{"formula": "monoclinic Cu2CoCrO4", "sg": "C2/m", "case": "(001) biaxial strain, ε = +2.4%", "xc": "PBEsol", "highest phonon frequency at q = 0 for the cell used in the calculation [cm^-1]": 716.5, "largest on-site spin moment [μB]": 2.418, "elastic strain energy [meV/atom]": 8.403, "mean biaxial stress (tension positive) [GPa]": 5.431}